First-principles data

GeIr2Se3 (R-3) (element: Ge) was studied in a learned potential, harmonic, on a structure that the potential relaxed and DFT didn't, where its frequency of the softest zone-centre optic mode with a machine-learning interatomic potential (negative when imaginary) equals 90 cm^-1, its ML-potential frequency of the top Gamma-point phonon excluding the LO shift equals 267 cm^-1, its phonon ω$_{min}$ over cell-doubling q (ML potential, < 0 if imaginary) equals 62 cm^-1, its wavenumber of the largest imaginary mode from a machine-learned force field (written as negative, 0 if absent) equals 0 cm^-1, its phonon ω$_{max}$ (MLIP) equals 269 cm^-1 and its first moment of the normalised phonon DOS from a machine-learned potential equals 177 cm^-1.